Computed values

Crystal, Space group, System, Theory, Remark, Result, experiment
"aqueous oxidation of the Si-Si bond of SiH-Si at a corner of a ten-atom cage cut from silicon and capped with H, as on a (111) face (a cluster model of silicon) by peracetic acid with HF", -, "microsolvated by 3 additional waters, 1 M etchant with its components preassociated, oxidation via a stepwise route", LC-ωPBE-D3(BJ)/SMD//B3LYP-D4, this method missed its lab check, "Gibbs energy barrier at 25 °C (largest rise from the reactants or any minimum reached first) 134.1 kJ/mol; log10 of the Eyring rate per bond in s⁻¹ (25 °C, 1 mol/L of preassociated etchant) -10.7", -
one He atom on a free-standing trigonal prismatic (1H) MoTe2 monolayer with one top-plane Te atom removed, -, -, transition-state theory on rev-vdW-DF2 on r²SCAN+rVV10 geometries, "not checked against measurements; rough, by a factor of ten or more; no tunnelling", "log10 of the rate of crossing the barrier through the sheet in s⁻¹ (per opening, from the gas at 1 bar, 25 °C) -59.9; log10 of the rate of crossing the barrier through the sheet in s⁻¹ (per opening, from the gas at 1 bar, 400 °C) -22.8", -
the gas-phase protolysis Zr(OH)F3 + H2O → Zr(OH)2F2 + HF, -, -, CCSD(T)//ωB97X-D3(BJ), "the same calculation in ωB97M-V missed its lab check on activation energies; the saddle lies below the separated products; its basis overbinds saddles with such heavy atoms, so the barrier is probably too low", "activation enthalpy at 298 K (from separated reactants, singlet path) 5.5 kJ/mol", -
4H-SiC, P63mc, "F on C's site next to a vacancy of C, on the quasi-cubic site of C and the quasi-cubic site of C, net spin 0 μB at charge +3 and 1 μB at charge +2, in a metastable form at charge +3", hybrid DFT (HSE06), "such barriers missed their lab check, and real ones can be far lower", Marcus capture barrier (electron capture at charge +3) 1.17 eV; classical capture barrier from the configuration-coordinate curves (hole capture at charge +2) 0.09 eV; Marcus capture barrier (hole capture at charge +2) 0.06 eV, -
the reaction SiBrCH3* → SiCH3* + Br* on Si-terminated HfSi(210) (axes b < c < a), -, -, harmonic transition-state theory on r²SCAN+rVV10//rev-vdW-DF2, "the same calculation in rev-vdW-DF2 missed its lab check on barriers; only an estimate, as no saddle converged", "log10 of the forward rate constant in s⁻¹ (200 °C) 11.8; log10 of the forward rate constant in s⁻¹ (300 °C) 12.0; log10 of the forward rate constant in s⁻¹ (400 °C) 12.1; log10 of the backward rate constant in s⁻¹ (300 °C, per site at unit coverages) 12.2", -
a-In–Ga–Zn–O with cation ratio In:Ga:Zn = 3:2:1, -, "Zn atom (bonded to 4 O and 1 H; to 5 O without the defect; 2.11 Å from the defect) at an O vacancy holding one H (charge -1; as H on metal; the missing O was bonded to 2 In, 1 Ga and 1 Zn; nearest metals Ga at 1.9 Å, Zn at 2.1 Å, In at 2.2 Å, In at 2.4 Å and In at 3.6 Å)", DFT (r2SCAN), "such values missed their lab check; a learned potential made the glass; it may ionize in a larger cell; metals trap two of the electrons, and in HSE06 such forms are almost never as stable as charge +1", quadrupole coupling C_Q of ⁶⁷Zn 18.8 MHz; field-gradient asymmetry η 0.75, -
reaction Ti(N(CH3)2)2(NH3)(Cp)* → Ti(N(CH3)2)(NH3)(Cp)* + N(CH3)2* on N/Ti-terminated TiN(100), -, -, rev-vdW-DF2, "the barrier may be too low, as DFT didn't follow the whole path", Ti-N distance in the transition state (breaking bond) 3.25 Å; magnitude of the transition state's imaginary frequency (rigid slab) 62 cm-1; net Bader charge on the adsorbate in the transition state -0.27 e; zero-point correction to the forward barrier 0.02 eV, -
ZnO, -, "Os(Zn) defect, charge +3, spin 1/2, about Cs symmetry, nucleus: Zn with 3 O at 1.89 to 1.97 Å, 3.11 Å from the atom with the most spin", hybrid DFT (HSE06), -, quadrupole coupling eQVzz/h of ⁶⁷Zn 52.7 MHz; field-gradient asymmetry η 0.29; net spin on the atom (in its Voronoi cell) 0.009 electrons; net s spin on the atom (in its PAW sphere) 0.003 electrons; net p spin on the atom (in its PAW sphere) 0.003 electrons; net d spin on the atom (in its PAW sphere) 0.003 electrons, -
[VF5(OH)]2- in aqueous media, -, S = 1/2 state in an octahedral environment, B3LYP-D4/C-PCM with no outer waters, -, O-H bond length of the most positive H 0.971 Å; zero-point energy 59.4 kJ/mol; coordination number of V 6, -
2-atom Ru cluster on α-SiO2(101) (cristobalite) with a surface Cl density of 4.9 nm⁻², -, adsorbed without reacting with the surface, HSE06+D3(BJ)//r²SCAN+rVV10, "the same calculation in r2SCAN+rVV10 missed its lab check; rests on an intact structure that is metastable against reacting with the surface; the flat form may be barely stable, or a saddle; its magnetic state differs between methods", energy of the heaped or upright form less the flat-lying form 0.26 eV, -
(10-11)-oriented Co surface, P6_3/mmc, "unreconstructed, terrace termination with the short first interlayer spacing", DFT-PBEsol, not checked against measurements, surface energy 2.8 J/m², "Co (Fm-3m): mean surface energy = 2.282 J/m² (high temperature, near melting point)"
a 2-atom Zn cluster on β-Si3N4(10-10) with 4.5 NH2 and 4.5 NH per nm², -, "lowest form found, unreacted with the surface", r²SCAN+rVV10, this method missed its lab check, binding energy per atom against isolated adatoms (positive if bound) 0.07 eV; energy to detach one atom as an isolated adatom 0.14 eV; energy per atom relative to the bulk metal 1.38 eV; binding energy per atom against free atoms (positive if bound) 0.31 eV, -
ordered Hf0.5Zr0.5O2, Cmmm, "Cu(Zr) defect, under the most favourable growth conditions for the dopant, Δμ_Cu = -0.47 eV and Δμ_Zr = -9.04 eV relative to the elemental phases", r²SCAN with HSE06 band edges, the host itself is unstable; the chemical potentials are unsure; not checked against measurements, formation energy with Fermi level at valence band top (charge -3) 9.76 eV; formation energy with Fermi level in mid gap 0.76 eV, -
gaseous Hf(vinyl)4, -, name: tetravinylhafnium, binary-encounter-Bethe (BEB) theory on G0W0 levels//ωB97X-D3(BJ), not checked against measurements, peak total electron-impact ionization cross section 26.9 Å²; electron energy at the peak of the ionization cross section 68 eV, -
HfO2:Sn (6.25 cat%) in the monoclinic P21/c phase, -, "in-plane cell vectors of the polar phase's (001) plane scaled by 0% biaxial strain, own orientation of lowest energy, one special quasi-random Hf30Sn2O64 cell", DFT (LDA), not checked against measurements, shortest edge of the pseudocubic cell 4.977 Å; middle edge of the pseudocubic cell 5.186 Å; longest edge of the pseudocubic cell 5.207 Å, -
interface-adjacent O interstitial in the Al2SiO5/GaN(0001) heterostructure, -, "3.1 Å into the amorphous Al2SiO5 from interface 2, the N face, (000-1), of GaN against Al2SiO5, bonded to 1 Al + 1 O at charge +1, bonded to 1 Al + 1 Si at charge -2, Fermi level at the VBM of GaN, against O2 molecules", DFT (r2SCAN), one site in one model; not checked against measurements, formation energy (charge +1) 1.08 eV; formation energy (charge 0) 0.72 eV, -
InN(0001):H, -, "reaction NH2(g) + H* → NH3(g) (abstraction by a radical) at a surface In atom, θ(H) = 3/4, in-plane cell area 1.30 nm²", r²SCAN+rVV10, this method missed its lab check on barriers; its electronic state is in doubt; no saddle was found, "overall barrier (largest rise from any state to a later one, desorption included) 1.51 eV", -
transition state of the gas-phase protolysis MoH2Cp2 + (CH3)2NNH2 → MoH(CH3N(CH3)NH)Cp2 + H2, -, reaction path with 2S+1 = 1, ωB97X-D3(BJ), -, H-H distance (forming bond) 1.43 Å; H-H Mayer bond order (forming bond) 0.29, -
reaction Ir(EtCp)(chd)* → Ir(cyclo[CH2CHCHCHCHCH])(EtCp)* + H* on Ir(100), -, "chd: 1,3-cyclohexadiene", harmonic transition-state theory on r²SCAN+rVV10//rev-vdW-DF2, the same calculation in rev-vdW-DF2 missed its lab check on barriers, log10 of the reaction probability per collision from the gas (300 °C) 0.0, -
adsorbate-free Al(111), -, "reaction BH3 → BH2* + H* (dissociative adsorption), surface supercell of 1.10 nm²", transition-state theory on r²SCAN+rVV10, this method missed its lab check on barriers, "log10 of the rate constant of crossing the barrier in s⁻¹ (from the adsorbed state, 100 °C) -2.4; log10 of the rate constant of crossing the barrier in s⁻¹ (from the adsorbed state, 200 °C) 1.0; log10 of the rate constant of crossing the barrier in s⁻¹ (from the adsorbed state, 300 °C) 3.2; log10 of the rate constant of crossing the barrier in s⁻¹ (from the adsorbed state, 400 °C) 4.7", -
unpassivated InP(110) surface, -, "etch step *In + *PH2 + HBr(g) → *In-Br + PH3(g) (HBr turning PH2 into PH3; once the site has reacted with 2 HBr), cell area 1.47 nm²", HSE06-D3(BJ)//r²SCAN+rVV10, not checked against measurements; the reference surface relaxed to a lower form, "adsorption energy before reaction (negative if bound) -0.42 eV; reaction energy (from the separated reactants to the separated products) -0.57 eV; reaction energy (from the separated reactants to the adsorbed products, before desorption) -1.91 eV", -
the aqueous equilibrium [Cu(H2O)6]²⁺ + C6H5O3⁻ ⇌ [Cu(C6H5O3)(H2O)4]⁺ + 2 H2O, -, "ligand, in any protonation state: maltolate", PBE0-D3(BJ)/SMD//B3LYP-D4 with no outer waters, the same calculation in ωB97M-V/SMD missed its lab check; the method's mean absolute error on like measurements is 10.0 log units, log10 of the binding constant at 25 °C 19.9, -
diamond cubic Si, Fd-3m, "Bi on Si's site next to Se on Si's site, charge 0, spin 1/2, about C3v symmetry, nucleus: Si with 3 Si at 2.33 to 2.34 Å and 1 Se at 2.44 Å, with the most spin, mean of 3 alike", hybrid DFT (HSE06), probably depends on the cell's size, net spin on the atom (in its Voronoi cell) 0.108 electrons; net s spin on the atom (in its PAW sphere) 0.003 electrons; net p spin on the atom (in its PAW sphere) 0.036 electrons, -
Ta2AlC, P6_3/mmc, "F interstitial migration, fast-diffusion direction, parallel to the (001) plane", RPBE + harmonic transition-state theory on rescaled r²SCAN geometries and vibrations, "not checked against measurements; one saddle of the network is mostly a move of host atoms, with an assumed prefactor", log10 of the diffusivity in m²/s (100 °C) -25.1; log10 of the diffusivity in m²/s (400 °C) -16.8; log10 of the diffusivity in m²/s (800 °C) -12.9; activation energy of diffusion (Arrhenius slope at 400 °C) 1.38 eV; log10 of the diffusion prefactor D0 in m²/s (400 °C) -6.4, -